Simulation summary

| crystal | space group | functional | result |
|---|---|---|---|
| NaRuSn₄ | I4/mcm | r2SCAN | formation energy -0.10 eV/atom |
| LaCo₄Ni | P-6m2 | PBE | theoretical band gap 0.00 eV |
| Cs₂NiPdCl₆ | P-3m1 | r²SCAN+U | theoretical band gap 1.17 eV |
| Li₇YbBi₃ | I4mm | r²SCAN+rVV10 | magnetic moment per atom 0.00 μB/atom |